We ran DFT-PBEsol on PbBiO2Cl (space group Cmcm) and found that its heat of formation is -1.32 eV per atom.
When Zr2SSe2Te (space group P3m1) is calculated with rVV10, the heat of formation is -1.29 eV per atom.
When TaInSe4 (space group P2/c) is calculated with DFT-PBEsol, the heat of formation is -0.49 eV per atom.
We ran BEEF-vdW on Co2MoB4 (space group Immm) and found that its heat of formation is -0.39 eV per atom.
When Al7P2As3N2 (space group R3m) is calculated with SevenNet-l3i5 (machine-learned potential), the heat of formation is -0.50 eV per atom.
We ran r2SCAN+rVV10 on ZrCrAs2 (space group P-3m1) and found that its heat of formation is -0.87 eV per atom.
When CdAuKS2 (space group P2/c) is calculated with DFT (LDA), the heat of formation is -0.73 eV per atom.
We ran DFT (LDA) on Cu3LiSSe (space group P3m1) and found that its heat of formation is -0.28 eV per atom.